Ba<sub>2</sub>NiO<sub>4</sub> [#69]
functional: PBEsol+DMFT
largest long-lived d-shell local moment in the paramagnetic state: 0.181 μB
maximum short-time (τ = 0) d-shell moment: 1.236 μB
m*/m<sub>band</sub>: 1.210

ScAlN<sub>2</sub> [#6], germanium substitutional on aluminum (site 3 of 4), 1 in every 8 substituted
functional: DFT-r2SCAN
lattice parameter along the a axis: 5.833 angstrom
cell parameter along the b axis: 3.320 angstrom
c-axis length: 10.19 angstrom
average of the 4 shortest interatomic distances from the doping site: 1.890 angstrom
change in cell volume per atom: 0.694 %